First-principles data

HSE06 gives O interstitial near the amorphous Al₂O₃/amorphous InGaZnO₄ interface (0.5 Å into the amorphous InGaZnO4 from interface 1, bonded to 1 O at charge +2, bonded to 2 Ga + 1 Zn at charge -2) (remark: one site in one model; includes a wider rearrangement of the stack; the defect moves or rebonds away from this site; not converged with the cell's size; this method missed its lab check) an effective correlation energy U_eff at charge state -1 of -0.92 eV. DD-PBE0 predicts that interstitial H in amorphous In2O3 (180-atom sample no. 6, Fermi level at the conduction band minimum, against ½H2) (remark: a learned potential made the glass; not checked against measurements; includes a lasting rearrangement of the glass) has a formation energy E_f at the most favorable site for OH with two neighboring trapped electrons at charge -1 of 0.28 eV.